Computed values

- SrBi₂O₄ (#12), Bi-site Zr (Zr_Bi) (site 2 of 2), 1 out of 8: DD-r²SCANH (remark: doubtful: differences from other cells or methods may come from unequal k-meshes, smearings or other settings) largest spin moment on one atom 0.135 μB
- AgLiCdSiSeS₃ (#1): PBEsol formation energy -0.68 eV/atom